Simulation summary

Q: What does r2SCAN ΔSCF give for an O atom (neighbours Ga at 1.89 Å (which has 4 O), Ga at 1.90 Å (3 O), Zn at 2.05 Å (4 O), Zn at 2.37 Å (4 O); 2.36 Å from the defect) at an O vacancy (charge 0; the missing O was bonded to 1 In, 1 Ga and 2 Zn; nearest metals Ga at 1.7 Å, In at 1.9 Å, Zn at 2.4 Å, Zn at 2.9 Å and Zn at 2.9 Å) in amorphous In-Ga-Zn oxide (In:Ga:Zn = 3:1:2) (remark: not checked against measurements; a learned potential made the glass; includes a lasting rearrangement of the glass)?
A: The ΔE<sub>B</sub>(O 1s) with respect to the pristine-film O average is 0.61 eV.

Q: What does r2SCAN+rVV10 give for one H2O molecule in amorphous ZrO2 (at one cell's lowest site, centred 1.54 Å from the nearest atom of the undisturbed glass, closest contact H to O 1.49 Å, at rest) (remark: a learned potential made the glass; bonds of the glass change; for the intact gas, which may also react with the glass)?
A: The 7th highest harmonic frequency of the guest (host atoms fixed) is 420 cm-1, the 8th highest harmonic frequency of the guest (host atoms fixed) is 290 cm-1 and the 9th highest harmonic frequency of the guest (host atoms fixed) is 190 cm-1.

Task: estimate the a collision-limit estimate on PBE0-D3(BJ) with Lindemann falloff result for the gas-phase reaction BBr3 → BBr2 + Br (remark: not checked against measurements).
Answer: lg(k<sub>upper</sub> / s⁻¹) at 300 °C, 100 Pa of N<sub>2</sub> -23.5

Q: What does PBE0-D3(BJ)//ωB97X-D3(BJ) give for the ZrHF + H⁻ channel of DEA to gaseous ZrH<sub>2</sub>F (remark: not checked against measurements)?
A: The thermodynamic threshold energy at 0 K is 2.43 eV.

Task: estimate the r2SCAN result for a Ga atom (bonded to 4 O; 3.02 Å from the defect) at an O vacancy (charge +2; the missing O was bonded to 1 In, 1 Ga and 2 Zn; nearest metals In at 2.4 Å, Zn at 2.5 Å, Zn at 2.8 Å, Ga at 3.0 Å and Ga at 3.3 Å) in amorphous In-Ga-Zn oxide (In:Ga:Zn = 1:3:2) (remark: not checked against measurements; a learned potential made the glass; without the cell's charged background, about 0.2 eV higher per unit of positive charge; with the core hole its sign may differ).
Answer: initial-state Ga 1s core-level binding energy shift relative to the Ga average in the defect-free film 0.06 eV and initial-state Ga 1s core-level binding energy shift relative to the same atom in the defect-free structure 0.32 eV

Task: estimate the HSE06 at r2SCAN's lattice result for the Sb<sub>Si</sub>-O<sub>i</sub> associate in diamond cubic Si [Fd-3m] (charge +1, C1 but nearly Cs symmetry, local vibrational mode: the highest of 2, an asymmetric Si-O-Si stretch).
Answer: harmonic wavenumber for a supercell of 64 lattice sites with single-k-point sampling 1165 cm-1

Task: estimate the r2SCAN result for an In atom (bonded to 7 O; to 6 O without the defect; 3.08 Å from the defect) at interstitial H (charge -1; as a hydroxyl; nearest metals In at 2.4 Å, Zn at 2.5 Å, Ga at 2.6 Å, Zn at 2.9 Å and In at 3.0 Å) in amorphous InGaZnO4 (remark: such values missed their lab check, which had only other elements; a learned potential made the glass; the structure isn't a minimum in HSE06; it may ionize in a larger cell; metals trap two of the electrons, and in HSE06 such forms are almost never as stable as charge +1; the sign means little, as η is near 1).
Answer: quadrupole coupling constant C_Q of ¹¹⁵In 298 MHz and electric field gradient asymmetry parameter 0.98

Q: What does PBEsol give for Zn substituting for Al at the Σ3 (112)[1-10] symmetric tilt grain boundary in RuAl with the CsCl structure (one solute atom per 0.87 nm²) (remark: not checked against measurements)?
A: The min E<sub>seg</sub> vs. substitutional solute in bulk RuAl (E<sub>seg</sub> < 0: segregation favored) is -0.28 eV.